Simulation summary

r2SCAN run on CePdAl3 [I4mm] finished: formation energy = -0.7 eV/atom
r2SCAN run on CsFeAlH6 [P312] finished: mean Bader charge (Cs) = 0.81 e, mean Bader charge (Fe) = 0.43 e, mean Bader charge (Al) = 2.36 e, mean Bader charge (H) = -0.60 e
r2SCAN+rVV10 shifted to the HSE06 gap run on GaSn₄Sb₅ [R3m] finished: refractive index at long wavelengths = 3.68, electronic permittivity = 13.5, refractive index at 589 nm = 4.13, birefringence at long wavelengths = 0.095, birefringence at 589 nm = 0.505, onset of direct absorption at 1 per μm = 1.12 eV
r2SCAN run on Sc₄FeIn [C2/c] finished: mean Bader basin volume (Sc) = 15.4 Å³, mean Bader basin volume (Fe) = 27.9 Å³, mean Bader basin volume (In) = 44.3 Å³
r2SCAN+rVV10 run on C₂H₈NCl [P2₁/m] finished: elastic constant (C46) = 0.5 GPa
r2SCAN run on Lu2ZnS4 [Pnma] finished: mean electron effective mass = 0.62 m_e
r2SCAN run on La₃Pd₂Pt₂Ge₄ [Immm] finished: wavelength (dip in reflectance) = 400 nm, reflectance (dip in reflectance) = 36 %
r2SCAN run on CaAgAu₄ [F-43m] finished: colour CIELAB (L*) = 79, colour CIELAB (a*) = 6, colour CIELAB (b*) = -4, colour CIELAB (C*) = 7
r2SCAN+U run on LiMnNp₂O₈ [Cmmm] finished: electrons per atom (filled shells, Mn 3d) = 4.8, band centre from the valence band top (filled shells, Mn 3d) = -3.61 eV, electrons per atom (filled shells, Np 6d) = 1.6, band centre from the valence band top (filled shells, Np 6d) = -3.68 eV, electrons per atom (filled shells, Np 5f) = 3.6, band centre from the valence band top (filled shells, Np 5f) = -1.71 eV
r2SCAN run on LaFeC₂ [P4₁] finished: shear modulus = 82.8 GPa, Young's modulus = 207 GPa, Poisson ratio = 0.25, density = 6.50 g/cm³, hydrostatic bulk modulus = 136 GPa, universal anisotropy index = 0.13
r2SCAN run on La3BeVS7 [P63] finished: bulk modulus = 60 GPa
r2SCAN run on CaMgSi₂P₄ [I-4] finished: formation energy = -0.6 eV/atom
HSE06 run on Rb₃CrCl₆ [R-3c] finished: calculated least direct gap = 4.25 eV
r2SCAN run on Co₁₀GeB₃ [Fm-3m] finished: plasma frequency = 2.17 eV, rms Fermi velocity = 1.24 ×10⁵ m/s, resistivity times mean free path = 20.4 ×10⁻¹⁶ Ω m², spin polarisation of current = 70 %
r2SCAN run on V₄Ru₃Ir [Pmmm] finished: states at the Fermi level per eV per atom of its element (V 3d) = 1.36, states at the Fermi level per eV per atom of its element (Ru 4d) = 0.70, states at the Fermi level per eV per atom of its element (Ir 5d) = 0.78
r2SCAN run on Zr₃Rh₂Au₃ [P-62m] (remark: metallic, and in good metals electrons carry most of the heat) finished: bulk over shear modulus = 2.56, longitudinal sound speed = 4.43 km/s, transverse sound speed = 2.25 km/s, mean sound speed = 2.52 km/s, Debye temperature = 284 K, minimum lattice thermal conductivity = 0.71 W/(m K)
r2SCAN run on CaBiIn₂O₆ [R3] finished: field gradient Vzz (Ca) = 2.20 ×10²¹ V/m², field gradient's asymmetry (Ca) = 0.00, quadrupole coupling size (Ca) = 2.17 MHz, highest NQR line (Ca) = 0.464 MHz, field gradient Vzz (Bi) = -3.29 ×10²¹ V/m², field gradient's asymmetry (Bi) = 0.00
r2SCAN run on WCo₅ [P-62m] finished: states at Fermi level with spin-orbit coupling = 1.00 per eV per atom, cohesive energy with spin-orbit coupling = 4.95 eV/atom
r2SCAN+U run on Pu₂O(PO₄)₂ [C222₁] finished: site moments (Pu) = 3.42 μB
r2SCAN run on Sc₅RhAl₄ [P4/mmm] finished: mean Bader charge (Sc) = 1.36 e, mean Bader charge (Rh) = -1.88 e, mean Bader charge (Al) = -1.23 e
r2SCAN run on Fe₃Co [P2/m] finished: volume = 11 Å³/atom
r2SCAN run on SrLa [P4/nmm] finished: electrons outside the atoms per formula unit = 0.02
r2SCAN run on SrMnRuP₂ [I-4m2] finished: volume = 18 Å³/atom
r2SCAN run on La₂Cu₂O₅ [C2/c] finished: bulk modulus = 143 GPa
r2SCAN run on VCu₃Au₄ [Pmma] finished: mean Bader basin volume (V) = 10.3 Å³, mean Bader basin volume (Cu) = 11.4 Å³, mean Bader basin volume (Au) = 18.9 Å³
r2SCAN run on Ca8Al2Sn [Immm] finished: log moment slope with log volume = -0.13, hydrostatic bulk modulus = 29.7 GPa
r2SCAN+rVV10 run on AgC₂N₂H₄S [P-1] finished: formation energy = -0.1 eV/atom
r2SCAN run on Ba₃Mg₂In₇ [R-3m] finished: field gradient Vzz (Mg) = -0.73 ×10²¹ V/m², field gradient's asymmetry (Mg) = 0.00, quadrupole coupling size (Mg) = 3.53 MHz, highest NQR line (Mg) = 1.06 MHz
r2SCAN+U run on AcNiTcO6 [P312] finished: energy above hull = 51 meV/atom, density = 6.47 g/cm³, formation energy with spin-orbit coupling = -2.113 eV/atom
HSE06 run on TlCd(NO2)3 [R3] finished: calculated least direct gap = 3.89 eV, calculated band gap with spin-orbit coupling = 3.67 eV, calculated least direct gap with spin-orbit coupling = 3.69 eV
r2SCAN+rVV10 run on C₁₅H₁₅Hf [P6₃/m] finished: elastic constant (C11) = 33.5 GPa, elastic constant (C12) = 8.6 GPa, elastic constant (C13) = 7.6 GPa, elastic constant (C33) = 24.2 GPa, elastic constant (C44) = 6.9 GPa
r2SCAN run on YScZn₁₀ [Pmmm] finished: mean interband ε2 from 800 to 2500 nm = 21